Computed values

YCr(BO₃)₂ (R-3, rhombohedral) / DFT (PBE) / ρ: 4.13 g/cm³ / energy above the lowest-energy combination of other phases: 14 meV per atom / crystal binding energy relative to isolated atoms: 6.58 eV atom⁻¹
LiV₂O₅ (C2, monoclinic) / r2SCAN+U (remark: the magnetic order is undecided) / maximum atomic magnetic moment μ_max: 0.76 μB / spontaneous magnetization: 0.12 T / energy of the lowest non-ferromagnetic order relative to the ferromagnetic state: 0.0 meV per magnetic atom
Ca₆Sn₅Si₇O₃₀ (P-1, triclinic) / r2SCANh / atomic volume: 11.8 Å3/atom
Ta₂ReIr₅B (P4/nmm, tetragonal) / r2SCAN meta-GGA / formation energy per atom: -0.57 eV atom⁻¹